r2SCAN+U gives BeF5Ni (space group P1) a magnetic moment of 0.14 μB/atom. GGA-PBEsol gives AcBa2NbO6 (space group Fm-3m) a magnetic moment of 0.00 μB/atom. r²SCAN predicts that NaO4PZn (space group C2) has a magnetic moment of 0.00 μB/atom. r²SCAN predicts that AsBaNaO4 (space group P3m1) has a magnetic moment of 0.00 μB/atom. r²SCAN predicts that LiCa4C6N3 (space group R3m) has a magnetic moment of 0.00 μB/atom. r2SCAN+rVV10 gives K3O10Sc3Zr2 (space group C2/m) a magnetic moment of 0.00 μB/atom. r²SCAN gives CsH8Tc (space group R3m) a magnetic moment of 0.00 μB/atom. r2SCAN+rVV10 predicts that Cl8Pd3 (space group C2/m) has a magnetic moment of 0.00 μB/atom. r²SCAN gives B3BeHfNb3 (space group Pmm2) a magnetic moment of 0.00 μB/atom. r²SCAN predicts that Si3PH6 (space group I213) has a magnetic moment of 0.00 μB/atom. r2SCAN+rVV10 predicts that BaSb2O4 (space group P-1) has a magnetic moment of 0.00 μB/atom. r2SCAN+rVV10 gives ClOSc2 (space group P-3m1) a magnetic moment of 0.00 μB/atom. r2SCAN+U+rVV10 predicts that Br2Mn (space group P-3m1) has a magnetic moment of 0.00 μB/atom. r²SCAN gives Bi4Pt3Th3 (space group I-43d) a magnetic moment of 0.00 μB/atom. r²SCAN predicts that CuGaHg2O4 (space group P2/m) has a magnetic moment of 0.00 μB/atom. HSE predicts that Be2F6Sr (space group I4/mcm) has a magnetic moment of 0.00 μB/atom. r²SCAN gives Al2Ni (space group Fm-3m) a magnetic moment of 0.00 μB/atom. r2SCAN+rVV10 predicts that CsKPt3Se4 (space group Fmm2) has a magnetic moment of 0.00 μB/atom. r²SCAN gives NbOs (space group Pm-3m) a magnetic moment of 0.00 μB/atom. r2SCANh gives LaS3Sc (space group Pnma) a magnetic moment of 0.00 μB/atom. r2SCAN+U gives F3Mn (space group I4/mcm) a magnetic moment of 1.00 μB/atom. GGA-PBE predicts that Cl6NiRb2V (space group Fm-3m) has a magnetic moment of 0.00 μB/atom. r2SCAN+rVV10 predicts that Ga4TcTe8Zn (space group P-4) has a magnetic moment of 0.00 μB/atom. r²SCAN predicts that GaTh2 (space group I4/mcm) has a magnetic moment of 0.00 μB/atom. r2SCAN+rVV10 gives BaCr2O3I (space group P21/m) a magnetic moment of 0.05 μB/atom. r2SCAN+rVV10 predicts that Nb2PTe2 (space group R-3m) has a magnetic moment of 0.00 μB/atom. r²SCAN predicts that LuMn4P2 (space group P42/mnm) has a magnetic moment of 0.00 μB/atom. GGA-PBE gives CrNiSi2 (space group P21) a magnetic moment of 0.00 μB/atom. r2SCAN+rVV10 predicts that RbLaS2 (space group R-3m) has a magnetic moment of 0.00 μB/atom. r²SCAN gives Ba2Ca2Mn3O9 (space group Imm2) a magnetic moment of 0.00 μB/atom. r2SCAN+rVV10 predicts that BaCu2Te2 (space group I4/mmm) has a magnetic moment of 0.00 μB/atom. r²SCAN gives Al6BaCo2Ga3 (space group P6/mmm) a magnetic moment of 0.00 μB/atom.